1. gas-phase ligand-exchange reaction Nb(CH$_3$)$_3$F$_2$ + Al(CH$_3$)$_3$ → Nb(CH$_3$)$_4$F + Al(CH$_3$)$_2$F: transition-state theory with Eckart tunneling on ωB97M-V//ωB97X-D3(BJ) (remark: not checked against measurements) decadic logarithm of the fraction of reactive collisions in the infinite-pressure limit at 100 °C -8.2, decadic logarithm of the fraction of reactive collisions in the infinite-pressure limit at 200 °C -7.7, decadic logarithm of the fraction of reactive collisions in the infinite-pressure limit at 300 °C -7.3, decadic logarithm of the fraction of reactive collisions in the infinite-pressure limit at 400 °C -7.0
2. the gas-phase oxidative addition Ir(acac)(CO)2 + PH3 → IrH(acac)(PH2)(CO)2, acac: acetylacetonate: transition-state theory with Eckart tunneling on ωB97M-V//ωB97X-D3(BJ) (remark: this method missed its lab check on rates; may be far slower at low pressure) decadic logarithm of the fraction of reactive collisions in the infinite-pressure limit at 100 °C -16.3, decadic logarithm of the fraction of reactive collisions in the infinite-pressure limit at 200 °C -13.7, decadic logarithm of the fraction of reactive collisions in the infinite-pressure limit at 300 °C -12.0, decadic logarithm of the fraction of reactive collisions in the infinite-pressure limit at 400 °C -10.8